First-principles data

We ran optB88-vdW on MoHfN2 [P-3m1] (+2.25% uniaxial strain along [1-100], other dimensions held) and found that its DOS near EF (about ±0.2 eV) is 0.357 states/eV per atom.
When Sb3InO4Se2 [Amm2] is calculated with DFT (PBEsol), the DOS near EF (about ±0.2 eV) is 0.086 states/eV per atom.
We ran DFT (LDA) on Al3GaAs4 [Pmm2] and found that its DOS near EF (about ±0.2 eV) is 0.287 states/eV per atom.
When FeB-type TiSi (+1% uniaxial strain along [010], other dimensions held) is calculated with DFT (PBEsol), the DOS near EF (about ±0.2 eV) is 0.293 states/eV per atom, the E_strain is 1.237 meV per atom and the uniaxial stress (tension positive) is 2.781 GPa.
When TiZr2N2O [I4/mmm] is calculated with DFT (r2SCAN), the DOS near EF (about ±0.2 eV) is 0.486 states/eV per atom.
When TiCoF6 [Fm-3m] (-3% biaxial strain in the (001) plane) is calculated with AM05 (remark: not the ground state), the DOS near EF (about ±0.2 eV) is 0.773 states/eV per atom, the DOS spin polarization near EF is -100 % and the maximum atom-resolved spin moment is 2.704 μB.
When NbHf2Y [Pmm2] (on the lattice of ScHf2Nb) is calculated with DFT (r2SCAN), the DOS near EF (about ±0.2 eV) is 0.830 states/eV per atom and the mean Fermi speed is 3.144 10⁵ m/s.
When PtCo3Fe4 [Cmmm] is calculated with DFT (PBE), the DOS near EF (about ±0.2 eV) is 0.990 states/eV per atom, the DOS spin polarization near EF is -69.62 % and the maximum atom-resolved spin moment is 2.815 μB.